DFT results

Calculations on the reaction Ru(EtCp)(dmpd) → Ru(EtCp)* + dmpd* (Ru(EtCp)(dmpd) = (2,4-dimethylpentadienyl)(ethylcyclopentadienyl)ruthenium) on amorphous Ta$_2$O$_5$ with 4.7×10¹⁴ OH/cm² (1.27 nm² cell) with rev-vdW-DF2//r2SCAN+rVV10 (remark: r2SCAN+rVV10 missed its lab check on barriers; a lower path may exist; one patch of a glass that a learned potential made; the slab has a lower form) yield an activation energy from the adsorbed state of 2.93 eV and an E$_{TS}$ relative to the separated reactants of 1.70 eV.

With r2SCAN+rVV10, we obtain for H adsorbed on clean NiAl(110), coverage 13.0 nm⁻² (0.92 nm² cell) (remark: from a provisional projection) a mean H-Ni ICOHP (added H bonded to 1 Al and 1 Ni) of -1.68 eV, a mean H-Ni bond order ICOBI (added H bonded to 1 Al and 1 Ni) of 0.23, a mean H-Al ICOHP (added H bonded to 1 Al and 1 Ni) of -3.34 eV and a mean H-Al bond order ICOBI (added H bonded to 1 Al and 1 Ni) of 0.45.

With r2SCAN+rVV10, we obtain for tBuCOOH adsorbed on β-Si3N4(0001) with 6.0 NH2 and 6.0 NH per nm² (coverage 0.67 per nm², intact) (remark: not checked against measurements) an adsorption energy (negative if bound) of -0.88 eV.

With transition-state theory on r2SCAN-D4//PBE0-D3(BJ), we obtain for the gas-phase reaction HfMe4 + NH3 → HfMe3(NH2) + CH4 (remark: not checked against measurements; the barrier from the reactants' complex may be much higher) a log10 of the pseudo-first-order rate constant in s⁻¹ at 100 Pa of co-reactant and 200 °C of 0.0, a log10 of the pseudo-first-order rate constant in s⁻¹ at 100 Pa of co-reactant and 300 °C of 0.6 and a log10 of the pseudo-first-order rate constant in s⁻¹ at 100 Pa of co-reactant and 400 °C of 1.1.

With LAK on r2SCAN geometries, we obtain for an O atom (bonded to 3 In; 2.70 Å from the defect) at interstitial H (charge +1; as a hydroxyl; nearest metals In at 2.6 Å, In at 2.6 Å, Zn at 2.8 Å, In at 2.8 Å and Zn at 3.0 Å) in reduced-density amorphous InGaZnO$_4$ (ρ = 4.75 g cm⁻³) (remark: such values missed their lab check; a learned potential made the glass) an electric quadrupole coupling constant C_Q of the O-17 nucleus of 3.81 MHz.

With r²SCAN, we obtain for the 90° Shockley partial dislocation in aluminum antimonide AlSb (space group #216) (Burgers vector 1/6⟨112⟩, line along ⟨110⟩, glide plane (111), core structure: glide set, with the single-period reconstruction, dipole array with cores 21 Å apart) (remark: the same calculation in HSE06 missed its lab check; the cell has little or no gap, so it may not be converged) a HOMO position above bulk E$_v$, both cores considered, bulk bandgap 1.52 eV of 0.24 eV and a lowest unoccupied level relative to the bulk VBM (over both cores, bulk band gap 1.52 eV) of 0.32 eV.

With HISS, we obtain for substitutional Cu on the Ga site in monoclinic Ga$_2$O$_3$ (on the Ga site with 6 O neighbours at a mean 2.00 Å, net spin 3 μB at charge +1 and 2 μB at charge 0) (remark: such values missed their lab check) a vertical PL energy, conduction band electron captured by the defect at q = +1 of 3.29 eV.

Calculations on SiBr$_2$Cl* on Si-terminated t-WSi$_2$(112) with RPBE//rev-vdW-DF2 (remark: the same calculation in rev-vdW-DF2 missed its lab check) yield a formation energy (gas-phase reference states: HCl, SiH$_4$, HBr, H$_2$) of -2.63 eV.

Calculations on interstitial B in NbSi2 (space group P6222) with r²SCAN yield a point-defect relaxation volume from a 243-site supercell calculation of 5.3 Å3, a distance from the point-defect atom to the closest silicon atom of 2.02 Å and a net atomic charge of the B defect atom from Bader analysis of -2.31 e.

Calculations on substitutional Pb on the Si site in α-quartz SiO$_2$ (in its lowest form at each charge) with DD-r2SCAN (remark: not checked against measurements) yield a P$_{min}$ (q = 0), lowest principal value of the elastic dipole tensor P$_{ij}$ (P > 0 for expansion) of -0.5 eV, a median of the three elastic dipole tensor eigenvalues for the defect with charge 0 (positive when the crystal tends to expand) of 3.3 eV and a maximum eigenvalue of the elastic dipole tensor P$_{ij}$ for q = 0 (positive = expansive) of 7.5 eV.

Calculations on the Ar–La pair (neutral atoms, isolated) (lowest electronic state found) with scalar-relativistic r2SCAN yield an energy spacing of the two most stable electronic configurations identified at an interatomic distance of 0.9 Å of 0.09 eV, an energy spacing of the two most stable electronic configurations identified at an interatomic distance of 1 Å of 0.46 eV, an energy spacing of the two most stable electronic configurations identified at an interatomic distance of 1.1 Å of 0.78 eV, an energy spacing of the two most stable electronic configurations identified at an interatomic distance of 1.2 Å of 0.06 eV, an energy spacing of the two most stable electronic configurations identified at an interatomic distance of 1.3 Å of 0.04 eV and an energy spacing of the two most stable electronic configurations identified at an interatomic distance of 1.4 Å of 0.26 eV.

With GGA-PBEsol, we obtain for the band of the antisymmetric Hf-F stretch of F bonded to three Hf (mixed with the Hf-F stretch of F bonded to two Hf; 3 modes per cell) on fluorinated monoclinic HfO2(-111), with 18.3 F per nm² (1.3 nm² cell) an average bond length for the stretching mode of 2.178 Å.

Calculations on wurtzite GaN with Mg on 6.25% of the cation sites and Mo on 2.08% of the cation sites (stress-free, one quasi-random Ga44Mg3MoN48 cell) with GGA-PBEsol (remark: not checked against measurements) yield an ε$_⊥$(0) relative to c at fixed strain of 10.79 and a static dielectric constant along c at fixed strain of 12.32.

Calculations on the reaction MoOCl4* → MoOCl3* + Cl* on Si-terminated tetragonal MoSi2(112) precovered with 16.9 Si per nm² (1.24 nm² cell) with harmonic transition-state theory on optB88-vdW//rev-vdW-DF2 (remark: the same calculation in rev-vdW-DF2 missed its lab check on clean surfaces' barriers; the surface itself rearranges; the layer rearranges into a lower form than its reference; the layer has a lower arrangement that the search missed; the saddle has no imaginary mode on a rigid slab; counts from the reactant's rearranged layer; the saddle is mainly another motion than the bond's breaking; may be too fast, as any rise to the separated fragments isn't counted) yield a log10(k$_1$/s⁻¹), forward step, T = 200 °C of 10.3, a log10(k$_1$/s⁻¹), forward step, T = 300 °C of 10.7 and a log10(k$_1$/s⁻¹), forward step, T = 400 °C of 11.0.

Calculations on a free-standing (111) film of 5 cation layers cut from polar orthorhombic (Pca21) ZrO2 (polar axis c, with 4 H2O taken up on each face per 46 Å² cell) with r2SCAN on r2SCAN+rVV10 geometries (remark: the same calculation in r2SCAN+rVV10 missed its lab check; includes the effect of the field from its faces' net charge) yield a ΔE$_{ads}$ per H$_2$O vs. the bare slab (exothermic if negative) of -1.121 eV.

Calculations on an ordered monolayer of the thiol C4H10S (R-SH → RS* + ½ H2, R = butyl) on bare W(110) (4.04 molecules per nm², 2 per cell) with rev-vdW-DF2 (remark: this kind of calculation missed its lab check; such changes were mostly too negative) yield a coating-induced work function change of -2.17 eV.